Computed values

compound  space group  case  theory  remark  binding energy of interstitial phosphorus to the vacancy excluding ZPE (positive for attraction) [eV]  zero-point-corrected vacancy binding energy E_bind of interstitial P (ZPE from r2SCAN, positive when binding is favorable) [eV]
tantalum heminitride (Ta2N)  P-31m  bound P–vacancy pair, with the vacancy on the N site,, energetically preferred N site, 6 Ta in the coordination shell of P  RPBE on rescaled r2SCAN geometries  not checked against measurements; the lowest interstitial has a host atom off its site, which may take a high barrier to reach; in the undisturbed crystal it would dissolve less, bind to vacancies more strongly and perhaps move faster  2.19  2.19